Computed values

| formula | space group | system | method | remark | result |
|---|---|---|---|---|---|
| cubic indium(III) arsenide | F-43m | hydrogen at the arsenic position, q = 0, H displaced into an interstitial–vacancy-like geometry, n<sub>def</sub> = 1 × 10²⁰ cm⁻³ | PBEsol (partly with r2SCAN force constants) + T-matrix and Boltzmann transport | the same calculation in r2SCAN missed its lab check; from a small supercell, whose images affect the defect strongly; the host's gap nearly or wholly closes in this functional; rough, as a distortion around the defect is nearly unstable | average defect scattering rate of 0.5 THz phonons from the force-constant difference alone 0.58 ns⁻¹; average defect scattering rate of 1 THz phonons from the force-constant difference alone 78 ns⁻¹; average defect scattering rate of 1.5 THz phonons from the force-constant difference alone 73 ns⁻¹; average defect scattering rate of 2 THz phonons from the force-constant difference alone 73 ns⁻¹ |
| rhombohedral indium gallium zinc oxide (ZnInGaO<sub>4</sub>) | R3m | gold at the indium position, ordered approximant, 1×10²⁶ neutral defects/m³ | HSE06 (partly with r2SCAN force constants) + T-matrix and Boltzmann transport | the same calculation in r2SCAN missed its lab check; the real, disordered material conducts heat much less well | average defect scattering rate of 0.5 THz phonons from the force-constant difference alone 0.015 ns⁻¹; average defect scattering rate of 1 THz phonons from the force-constant difference alone 0.22 ns⁻¹; average defect scattering rate of 1.5 THz phonons from the force-constant difference alone 1.2 ns⁻¹; average defect scattering rate of 2 THz phonons from the force-constant difference alone 2.4 ns⁻¹; average defect scattering rate of 3 THz phonons from the force-constant difference alone 35 ns⁻¹; average defect scattering rate of 4 THz phonons from the force-constant difference alone 49 ns⁻¹ |
| corundum (aluminium oxide) | - | selenium at the oxygen position, defect charge +4, off-center Se resembling an interstitial next to a vacancy, scattering by free carriers excluded, 1e20 defects per cm³ | r2SCAN + T-matrix and Boltzmann transport | this method missed its lab check on dopants that give free carriers; the defect's scattering is probably a little low | average defect scattering rate of 2 THz phonons from the force-constant difference alone 3.0 ns⁻¹; average defect scattering rate of 3 THz phonons from the force-constant difference alone 16 ns⁻¹; average defect scattering rate of 4 THz phonons from the force-constant difference alone 69 ns⁻¹; average defect scattering rate of 6 THz phonons from the force-constant difference alone 380 ns⁻¹; average defect scattering rate of 8 THz phonons from the force-constant difference alone 370 ns⁻¹; average defect scattering rate of 12 THz phonons from the force-constant difference alone 300 ns⁻¹ |
| cubic diamond (carbon) | - | substitutional iridium, defects of charge -1 at 1 × 10²⁰ cm⁻³, no scattering by free electrons or holes | r2SCAN + T-matrix and Boltzmann transport | this method missed its lab check on dopants that give free carriers | average defect scattering rate of 4 THz phonons from the force-constant difference alone 2.0 ns⁻¹; average defect scattering rate of 6 THz phonons from the force-constant difference alone 14 ns⁻¹; average defect scattering rate of 8 THz phonons from the force-constant difference alone 74 ns⁻¹; average defect scattering rate of 12 THz phonons from the force-constant difference alone 280 ns⁻¹; average defect scattering rate of 16 THz phonons from the force-constant difference alone 180 ns⁻¹; average defect scattering rate of 24 THz phonons from the force-constant difference alone 110 ns⁻¹ |
| α-gallia | R-3c | interstitial magnesium atom, defects of charge +2 at 1 × 10²⁰ cm⁻³, no scattering by free electrons or holes | HSE06 (partly with r2SCAN force constants) + T-matrix and Boltzmann transport | the same calculation in r2SCAN missed its lab check on dopants that give free carriers; the defect's scattering is probably a little low | average defect scattering rate of 1.5 THz phonons from the force-constant difference alone 4.7 ns⁻¹; average defect scattering rate of 2 THz phonons from the force-constant difference alone 17 ns⁻¹; average defect scattering rate of 3 THz phonons from the force-constant difference alone 150 ns⁻¹; average defect scattering rate of 4 THz phonons from the force-constant difference alone 150 ns⁻¹; average defect scattering rate of 6 THz phonons from the force-constant difference alone 120 ns⁻¹; average defect scattering rate of 8 THz phonons from the force-constant difference alone 190 ns⁻¹ |
| cubic BAs | F-43m | interstitial W, neutral, 1e20 defects/cm³ | PBEsol (partly with r2SCAN force constants) + T-matrix and Boltzmann transport | the same calculation in r2SCAN missed its lab check; from a small supercell, whose images affect the defect strongly; the force constants are rough | average defect scattering rate of 1.5 THz phonons from the force-constant difference alone 1.8 ns⁻¹; average defect scattering rate of 2 THz phonons from the force-constant difference alone 8.5 ns⁻¹; average defect scattering rate of 3 THz phonons from the force-constant difference alone 310 ns⁻¹; average defect scattering rate of 4 THz phonons from the force-constant difference alone 110 ns⁻¹; average defect scattering rate of 6 THz phonons from the force-constant difference alone 150 ns⁻¹; average defect scattering rate of 8 THz phonons from the force-constant difference alone 120 ns⁻¹ |
| cubic gallium antimonide | - | chlorine at the antimony position, defects of charge +2 at 1 × 10²⁰ cm⁻³, no scattering by free electrons or holes | r2SCAN + T-matrix and Boltzmann transport | this method missed its lab check on dopants that give free carriers; the defect's scattering is probably a little low; rough, as an atom is too loosely held to be harmonic | average defect scattering rate of 0.5 THz phonons from the force-constant difference alone 3.5 ns⁻¹; average defect scattering rate of 1 THz phonons from the force-constant difference alone 110 ns⁻¹; average defect scattering rate of 1.5 THz phonons from the force-constant difference alone 51 ns⁻¹; average defect scattering rate of 2 THz phonons from the force-constant difference alone 55 ns⁻¹; average defect scattering rate of 3 THz phonons from the force-constant difference alone 55 ns⁻¹ |